Within r2SCAN, Ni4Au in #166 (external pressure of 4 GPa) (remark: without LO-TO splitting) is found to have a highest phonon wavenumber at q = 0 (without LO–TO splitting) of 294 1/cm. Ga4P3Sb in Amm2 (on the lattice of In4P3Sb) was studied in PBEsol (remark: without LO-TO splitting), where its highest phonon wavenumber at q = 0 (without LO–TO splitting) equals 271 1/cm.